First-principles data

RS-DDH run on tantalum niobium vanadium oxide Ta2NbVO10 (P-4m2) finished: theoretical E_gap = 3.76 eV
r2SCAN run on HfSnO4, (001) film, about 10 Å thick (on the ordered crystal's own axes), with Se for the outermost O finished: E_vac − E_CBM = 6.20 eV
PBEsol run on HfV2O6 (C2/m), (110) surface, 12.9 Å film finished: net spin moment = 0.22 μ_B/atom
LDA run on In4B4P2Sb5As (Fmm2) finished: density of electronic states g(E) within roughly 0.4 eV on either side of the Fermi level = 0.129 states/eV per atom
PBEsol run on magnesium vanadium oxide Mg3V2O8 (Cmce), Ag-on-Mg substitution (Ag_{Mg}) (site 2 of 2), 1/6 substitution finished: total spin moment per cell = 1 Bohr magnetons, maximum site-projected spin moment = 0.423 Bohr magnetons
HSEsol run on SnSe3 (P21/m), (100) surface, 11.1 Å film finished: theoretical minimum direct band gap = 0.636 eV
r2SCAN+SOC run on CsRbBr2F2(100) surface (I4mm), film thickness 8.3 Å (remark: doubtful: it includes the strain energy of another functional's geometry) finished: specific surface energy = 0.25 J m⁻²
SevenNet-0 (machine-learned potential) run on intermetallic IrCo5 (Cm) finished: bulk modulus = 189 GPa
PBEsol run on Ti5Pd (P4/mmm) finished: bulk modulus = 131 GPa
HISS run on intermetallic Ru3Ga2Al, (010) surface slab, ~13 Å slab cut parallel to {110} of the cubic parent structure, with Si occupying the outermost Ga sites finished: density of electronic states g(E) within roughly 0.2 eV on either side of the Fermi level = 0.298 states/eV per atom
rVV10 run on HgC4N2H4Br2 (C2/m), neutral Br vacancy (V_{Br}), 26-atom supercell, elemental reference states finished: E_f = 2.40 eV
LDA run on iron cobalt nickel germanide Fe2CoNiGe8 (Immm) finished: theoretical E_gap = 0.00 eV